With LAK ΔSCF on r²SCAN geometries, we obtain for an O atom (neighbours In at 2.03 Å (which has 6 O), In at 2.04 Å (5 O), In at 2.07 Å (5 O); 2.66 Å from the defect) at interstitial H (charge -1; as H on metal; nearest metals In at 1.8 Å, In at 2.1 Å, Zn at 2.9 Å, In at 3.4 Å and In at 3.5 Å) in underdense amorphous InGaZnO₄ of density 5.53 g/cm³ (remark: not checked against measurements; a learned potential made the glass; usually not the lowest form at this charge; without the cell's charged background, about 0.2 eV higher per unit of positive charge) a ΔE_B(O 1s) with respect to the pristine-film O average of -0.97 eV.
With r²SCAN ΔSCF, we obtain for As on Ga's site in beta-Ga2O3 (C2/m) (charge +2, on the Ga site with 4 O at 1.84 to 1.87 Å, atom: O with 1 As at 1.71 Å and 2 Ga at 1.93 to 2.13 Å, 1.7 Å from the defect) (remark: such values missed their lab check) an O 1s core-level shift relative to the same site in the perfect crystal of 2.17 eV, an O 1s XPS chemical shift vs. the mean of all oxygen sites in the defect-free crystal of 2.29 eV, an O 1s BE shift due to initial-state effects, relative to the same lattice site in the pristine bulk of 2.21 eV and a final-state contribution to the O 1s core-level shift relative to the same site in the perfect crystal of -0.04 eV.
With HSE06 ΔSCF on r²SCAN geometries, we obtain for La-site Sn in A-type La₂O₃ (charge +1, on the O site with 4 La at 2.37 to 2.45 Å, atom: O with 4 La at 2.30 to 2.56 Å and 3 O at 2.84 to 2.87 Å, part of the defect) (remark: such values missed their lab check) an O 1s XPS chemical shift vs. the mean of all oxygen sites in the defect-free crystal of -0.01 eV.
With PBEsol ΔSCF on r²SCAN+rVV10 geometries, we obtain for an O atom (in a molecule with no bond to the surface; bonded to C; accepting 2 H bonds from O) of intact adsorbed acetone on amorphous SiO2 with 4.1 OH per nm² (coverage 0.69 per nm²) (remark: not checked against measurements; one small patch, and a learned potential made the glass; the surface is metastable, as it has a lower form; at best metastable, as a reacted form is lower) a core-level O 1s binding-energy shift (relative to O bonded to C in gaseous acetone) of 0.72 eV.